| crystal | space group | system | method | result |
|---|---|---|---|---|
| orthorhombic FePtPdNi | Pmmm | under biaxial strain of -3.6% in the (010) plane | DFT (PBE) | distance from Pd to its farthest first-shell neighbor 2.735 Å; lattice strain perpendicular to the (010) planes 4.000 % |
| orthorhombic HfZrPdPtSi2 | Pmc21 | under biaxial strain of -0.8% in the (010) plane | DFT (PBEsol) | distance from Pd to its farthest first-shell neighbor 3.080 Å; lattice strain perpendicular to the (010) planes 0.581 % |
| Pt3PdZn4 | Pmm2 | - | DFT (PBEsol) | distance from Pd to its farthest first-shell neighbor 2.786 Å |
| monoclinic PdPt3Te4 | Cm | under biaxial strain of -1% in the (010) plane | PBE+D3(BJ) | distance from Pd to its farthest first-shell neighbor 2.709 Å; lattice strain perpendicular to the (010) planes 0.944 % |
| orthorhombic PdCdSi | Fmmm | - | DFT (PBEsol) | distance from Pd to its farthest first-shell neighbor 2.749 Å |
| orthorhombic PdNiSi2 | Pmn21 | under biaxial strain of +2% in the (010) plane | DFT (LDA) | distance from Pd to its farthest first-shell neighbor 2.836 Å; lattice strain perpendicular to the (010) planes -1.694 % |
| monoclinic PtPdSe4 | P21/c | under biaxial strain of -3% in the (010) plane | DFT (PBEsol) | distance from Pd to its farthest first-shell neighbor 2.444 Å; lattice strain perpendicular to the (010) planes 0.901 % |
| monoclinic Rb4Pd3Ni3S8 | C2 | under biaxial strain of +1% in the (001) plane | DFT (r2SCAN) | distance from Pd to its farthest first-shell neighbor 2.366 Å; lattice strain perpendicular to the (001) planes -0.721 % |
| Pd3Au3Sn2 | Pmm2 | - | DFT (r2SCAN) | distance from Pd to its farthest first-shell neighbor 2.995 Å |
| monoclinic Pd3NiGe2Si2 | Pm | under biaxial strain of -1% in the (001) plane | DFT (PBEsol) | distance from Pd to its farthest first-shell neighbor 2.884 Å; lattice strain perpendicular to the (001) planes 1.119 % |
| PdPtSe4O10 | P-1 | - | rVV10 | distance from Pd to its farthest first-shell neighbor 2.065 Å |
| orthorhombic RuPdZn2 | Pmm2 | under biaxial strain of -0.5% in the (010) plane | DFT (LDA) | distance from Pd to its farthest first-shell neighbor 2.759 Å; lattice strain perpendicular to the (010) planes 0.462 % |
| orthorhombic PdSn | Pnma | under biaxial strain of +1% in the (100) plane | DFT (r2SCAN) | distance from Pd to its farthest first-shell neighbor 3.211 Å; lattice strain perpendicular to the (100) planes -1.244 % |
| monoclinic Pd2GeSi | P21 | under biaxial strain of -1.2% in the (001) plane | DFT (PBEsol) | distance from Pd to its farthest first-shell neighbor 3.280 Å; lattice strain perpendicular to the (001) planes 2.904 % |
| monoclinic CoPdSi2 | P21 | under biaxial strain of +0.5% in the (001) plane | DFT (PBE) | distance from Pd to its farthest first-shell neighbor 2.885 Å; lattice strain perpendicular to the (001) planes -0.637 % |
| monoclinic Pd2Ag7Cu3Sn4 | Pm | [001] axis strained uniaxially by -1.2% | DFT (PBEsol) | distance from Pd to its farthest first-shell neighbor 3.086 Å; average lateral strain 0.464 % |
| orthorhombic CoPd3Ni2 | Amm2 | under biaxial strain of +3% in the (001) plane | DFT (PBEsol) | distance from Pd to its farthest first-shell neighbor 2.724 Å; lattice strain perpendicular to the (001) planes -2.663 % |
| monoclinic Fe2CoPdNi4 | C2/m | [010] axis strained uniaxially by +1.5% | DFT (PBE) | distance from Pd to its farthest first-shell neighbor 2.580 Å; average lateral strain -0.539 % |
| MnPd2 | Pnma | +0.5% uniaxial strain along [001] | DFT (PBEsol) | distance from Pd to its farthest first-shell neighbor 2.780 Å; average lateral strain -0.149 % |
| monoclinic PtPd2Ni3Si3 | Pm | under biaxial strain of +2% in the (001) plane | DFT (PBE) | distance from Pd to its farthest first-shell neighbor 2.978 Å; lattice strain perpendicular to the (001) planes -2.585 % |
| orthorhombic PtPdSi | Amm2 | - | DFT (PBEsol) | distance from Pd to its farthest first-shell neighbor 2.850 Å |
| monoclinic PtPdSe3S | P21 | [010] axis strained uniaxially by -3% | rev-vdW-DF2 | distance from Pd to its farthest first-shell neighbor 2.447 Å; average lateral strain 1.460 % |
| monoclinic Cu2PdSn | P21/m | under biaxial strain of -1% in the (001) plane | DFT (r2SCAN) | distance from Pd to its farthest first-shell neighbor 2.867 Å; lattice strain perpendicular to the (001) planes 1.265 % |
| orthorhombic PdNiGeSi | Pmn21 | under biaxial strain of +1.5% in the (001) plane | DFT (PBE) | distance from Pd to its farthest first-shell neighbor 3.007 Å; lattice strain perpendicular to the (001) planes -1.503 % |